Calculated properties

With r2SCAN ΔSCF, we obtain for an O atom (neighbours Ga at 1.89 Å (which has 4 O), Ga at 2.11 Å (5 O), In at 2.16 Å (5 O), Zn at 2.17 Å (4 O); 1.68 Å from the defect) at an O vacancy (charge +2; the missing O was bonded to 1 In, 1 Ga and 1 Zn; nearest metals Zn at 2.0 Å, Ga at 2.5 Å, In at 2.5 Å, Zn at 3.2 Å and Ga at 3.6 Å) in amorphous oxide with a metal composition of In:Ga:Zn = 4:2:3 (remark: not checked against measurements; a learned potential made the glass; without the cell's charged background, about 0.2 eV higher per unit of positive charge) a XPS chemical shift ΔEb of the O 1s level relative to its mean in the defect-free film of 1.32 eV.

Calculations on a substrate-free Hf0.5Zr0.5O2 film 8 cation layers thick, cut parallel to the (110) plane of the monoclinic P21/c crystal (Hf and Zr in alternate planes, with 2 H2O taken up on each face per 38 Å² cell) with r2SCAN+rVV10 (remark: the same calculation in HSE06 missed its lab check; sensitive to the arrangement of H; the k-mesh can miss a band edge) yield a depth of the bulk valence band maximum below the average of the two surface vacuum levels of 5.80 eV.

With ωB97X-D3(BJ), we obtain for gaseous RuClBr3⁻ (quartet, anion of: tribromochlororuthenium) (remark: a ground state's spin is unsure) a zero-point energy correction of 0.096 eV, a minimum harmonic frequency ω_min of 22 1/cm and a max. harmonic vib. freq. of 353 1/cm.

With r2SCAN ΔSCF on HSE06 geometries, we obtain for an O atom (bonded to 4 Al at 1.77 to 2.11 Å; 4.1 Å from the defect's centre; 4.5 Å into the amorphous Al2O3 from the interface) at an O vacancy (charge +2; 0.4 Å into the amorphous Al2O3 from the interface) in a stack of non-crystalline Al2O3 layer over a non-crystalline InGaZnO4 underlayer (remark: atoms' shifts narrowly missed their lab check; one small model of the interface; includes a wider rearrangement of the stack; atoms move off their sites) an O 1s binding energy shift with respect to the same atom without the defect of 1.49 eV.

With LAK on r2SCAN geometries, we obtain for an O atom (bonded to 1 In, 1 Ga and 1 Zn; 3.49 Å from the defect) at interstitial H (charge -1; as a hydroxyl; nearest metals Ga at 2.5 Å, Zn at 2.7 Å, In at 3.0 Å, In at 3.2 Å and Zn at 3.6 Å) in InGaZnO4 with an amorphous structure (remark: such values missed their lab check; a learned potential made the glass; metals trap two of the electrons, and in HSE06 such forms are almost never as stable as charge +1; includes a lasting rearrangement of the glass; the sign means little, as η is near 1) a ¹⁷O quadrupole coupling C_Q (eQV_zz/h) of -4.36 MHz.

Calculations on vapor-phase RhF(NH2) splitting into neutral RhF and NH2 fragments with CCSD(T)//ωB97X-D3(BJ) (remark: not checked against measurements; a ground state's spin is unsure) yield a D_0 of 2.86 eV.

Calculations on the gas-phase ligand exchange MoO2Br2 + SiH3N(CH3)2 → MoO2(N(CH3)2)Br + SiH3Br with transition-state theory with Eckart tunneling on ωB97M-V//ωB97X-D3(BJ) (remark: not checked against measurements) yield a log10(k∞/k_coll) at 100 °C of -10.6, a log10(k∞/k_coll) at 200 °C of -9.8, a log10(k∞/k_coll) at 300 °C of -9.3 and a log10(k∞/k_coll) at 400 °C of -8.9.

Calculations on O_i defect in amorphous In-Ga oxide, cation ratio In:Ga = 1:5 (at a site where it rests at charge 0 as a peroxide ion, with O bonded to Ga at 1.89 Å, In at 2.19 Å, and O bonded to Ga at 1.92 Å, Ga at 1.99 Å) with r2SCAN meta-GGA (remark: a learned potential made the glass; not checked against measurements, and a related check on crystals missed; a single hole may be bound too weakly; one site in one model; a lower form of another sort isn't counted) yield an effective electron–electron correlation energy U of -0.57 eV.